Compound; Symmetry; Case; Method; Strain-induced change in total energy [meV per atom]; Mean biaxial stress (tension positive) [GPa]
TlGaSeTe; P-6m2; +3% biaxial strain in the (0001) plane; PBE+D3(BJ); 10.74; 1.852
Nb2Se3 (niobium selenide); P2_1/m; -1.5% biaxial strain in the (001) plane; SevenNet-0 (machine-learned potential); 3.442; -1.802